Simulation summary

Compound	Space group	Case	Functional	Remark	Result
amorphous SiO2 with a surface OH density of 4.1 nm⁻²	-	band of the antisymmetric C-H stretch of CH3 bonded to N (mixed with the antisymmetric C-H stretch of CH3 bonded to C; the higher in wavenumber of 2 such; 2 modes per cell) at the reacting site before the step (O)2Hf(NEtMe)2* + H2O → (O)2Hf(NEtMe)(OH)* + HNEtMe (earlier: Hf(NEtMe)4 binds at O-H and loses NEtMe as HNEtMe, then the grafted group loses NEtMe as HNEtMe to another O-H), cell covering 1.5 square nanometres	r2SCAN+rVV10	not checked against measurements; one small patch, and a learned potential made the glass	surface-normal component of the infrared intensity per cell 10 km/mol
Ru(C2H5)Cl(CO)3···Zn(C2H5)Cl product complex formed by gas-phase ligand exchange between RuCl2(CO)3 and Zn(C2H5)2	-	spin multiplicity 1	ωB97M-V//ωB97X-D3(BJ)	not checked against measurements	relative enthalpy at 298 K (vs. separated reactants) -227.7 kJ mol⁻¹
vacancy on an As site with F incorporated, near the interface of Al2O3 on In0.5Ga0.5As(001) with As termination	-	1.1 Å beneath the top (001) surface of In0.5Ga0.5As, As-terminated, in contact with Al2O3, interface 1	HSE06	one site in one model; one charge is only metastable; this method missed its lab check	+2/+1 CTL relative to the In0.5Ga0.5As VBM 0.73 eV
m-zirconia	-	C_O-Mg_Zr associate, charge -1, spin 1/2, on the O site with 3 Zr at a mean 2.09 Å, about C1 symmetry, nucleus: Zr with 6 O at 2.05 to 2.29 Å and 1 C at 2.61 Å, 2.61 Å from the atom with the most spin	HSE06	this charge is never the stable one; the isotropic part lacks core polarization	anisotropic component (A∥ − A_iso)/2 of the ⁹¹Zr hyperfine tensor -9.40 MHz
Ru(0001)-(2×2) with 0.25 ML of O in hcp sites	-	C atom (bonded to 2 H, N and C; one of 2 alike) of intact adsorbed HNEt2, surface concentration Γ = 0.99 nm⁻²	PBEsol ΔSCF on r2SCAN+rVV10 geometries	not checked against measurements	core-level C 1s binding-energy shift (relative to C bonded to 2 H, N and C in gaseous HNEt2, after adding the adsorbate-free surface's work function) -0.60 eV
Zr(cyclo[C(CH3)CHCCHCH])(CH3O)(MeCp)(CH3) adsorbed on Al-terminated D023-ZrAl3(110)	-	-	rev-vdW-DF2	-	sum of net atomic Bader charges over the adsorbate -1.03 e; adsorption-induced work function change at a coverage of one adsorbate per 2.45 nm² -0.45 eV; highest harmonic wavenumber of the adsorbate 3155 cm⁻¹
PtH2(CO)2···AlH2Cl product complex formed by gas-phase ligand exchange between PtHCl(CO)2 and AlH3	-	spin multiplicity 1	PW6B95-D3(BJ)//ωB97X-D3(BJ)	not checked against measurements	relative enthalpy at 298 K (vs. separated reactants) -181.7 kJ mol⁻¹
AlN (aluminum nitride)	P63mc, No. 186	H_i at a pure-edge threading dislocation with b = 1/3⟨11-20⟩, Burgers vector 1/3⟨11-20⟩, line along [0001], glide plane (1-100), core structure: 4 ring, one defect per 10.0 Å of line	r²SCAN	this method missed its lab check in Si; the clean core has a lower form, which was corrected for; the core shifts or is rebuilt, so it depends on the defects' spacing	segregation energy to the dislocation with EF at VBM + 0.56 eV, sign chosen so that positive means attraction 2.21 eV; segregation energy to the dislocation with EF at VBM + 3.09 eV, sign chosen so that positive means attraction 2.83 eV
zinc blende cadmium telluride	F-43m, No. 216	point defect Re_Cd	HSE06	a charge may not be stable	FWHM at 300 K of the luminescence from electron capture by a centre of charge +2 0.23 eV
In-Ga-Zn oxide (amorphous, 3:2:1 metal atomic ratio)	-	O atom (bonded to 1 In, 1 Ga and 1 Zn; 3.45 Å from the defect) at interstitial H (charge -1; as a hydroxyl; nearest metals Ga at 2.6 Å, In at 2.7 Å, In at 2.8 Å, In at 3.0 Å and In at 3.4 Å)	r²SCAN	such values missed their lab check; a learned potential made the glass; it may ionize in a larger cell; metals trap two of the electrons, and in HSE06 such forms are almost never as stable as charge +1	nuclear quadrupole coupling constant C_Q of ¹⁷O -5.57 MHz; asymmetry parameter η of the electric field gradient tensor 0.80
InGaZnO4	P2/m	W on Ga's site, Ga and Zn ordered in rows, charge +2, spin 1/2, about Cs symmetry, nucleus: Zn with 4 O at 1.92 to 2.06 Å, 3.3 Å from the atom with the most spin, mean of 2 alike	HSE06	sensitive to the k-mesh	⁶⁷Zn electric quadrupole coupling e²qQ/h 14.3 MHz; ηQ 0.62; net spin within the atom's Voronoi cell 0.001 electrons
Co_Si at the Σ11 (113)[1-10] symmetric tilt grain boundary in CaF2-type NiSi2	-	Γ = 1/0.72 atoms/nm²	RPBE	not checked against measurements; the cut leaves faces that lie above the crystal's plain ones	change in Griffith work of interfacial separation per solute atom (Rice-Wang, negative if embrittling), solute kept at the site where cleavage finds it 1.34 eV